Calculated properties

r²SCAN run on BaPdPO6 [P312] finished: lowest optical phonon frequency at Γ (imaginary shown as negative) = 93.77 cm⁻¹